Calculated properties

Formula	Space group	Case	measured	Theory	Remark	Result
h-BN	P6₃/mmc, hexagonal	+1.6% axial strain along [11̄00] at fixed cross-section	-	GFN1-xTB (tight binding)	-	electron effective mass m* 0.72 mₑ
Ga2AlPAs2	P3m1	+0.75% biaxial strain in the (11-20) plane	-	LDA	-	harmonic mean of the directional hole effective masses 0.138 mₑ; E_strain 1.268 meV per atom; average in-plane normal stress (+ tensile, − compressive) 1.251 GPa
CoPt₃Cu₃	Imm2, orthorhombic	ε_biax = +1.5% in the (001) plane	-	PBE	-	density of electronic states g(E) within roughly 0.2 eV on either side of the Fermi level 1.150 states/eV per atom; spin polarization near the Fermi level -42.55 %; maximum site-projected spin moment 1.810 μ_B
Sn₂ZrTiO₆	Pmm2, orthorhombic	-	-	rVV10	doubtful: it includes the strain energy of another functional's geometry	heat of formation -2.58 eV per atom
rock salt CsF	-	-	a = 6.02 Å (NaCl structure, 293 K), density = 4.5 g/cm³ (B1)	PBE	-	lattice parameter a 6.113 Å; density 4.418 g/cm³; ⟨dNN⟩ 3.056 Å
GaAlAsP	Pmm2, orthorhombic	P = 4.5 GPa	-	PBEsol	-	lattice parameter a 3.865 Å; b-axis lattice constant 3.869 Å; c 5.464 Å; density 4.117 g/cm³; ⟨dNN⟩ 2.353 Å; shortest P–X distance (X in the first shell) 2.338 Å
Ge₃Si₃N₈	C2, monoclinic	ε_biax = -3% in the (100) plane	-	PBEsol	-	volume per atom 10.2 A^3/atom
Sc₃InAlN₅	Cm, monoclinic	-	-	PBEsol	-	heat of formation -1.39 eV per atom